First-principles data

r2SCAN+rVV10 run on CsCeTe4 in P4/nbm, at 300 K finished: cutoff frequency for 50% of the phonon heat transport = 27 cm^-1, cutoff frequency for 90% of the phonon heat transport = 65 cm^-1
HSE06+SOC run on CaCd2Sb2 in #164 finished: intrinsic Seebeck coefficient at 300 K = -246 uV/K, intrinsic Seebeck coefficient at 600 K = -203 uV/K, intrinsic Seebeck coefficient at 900 K = -152 uV/K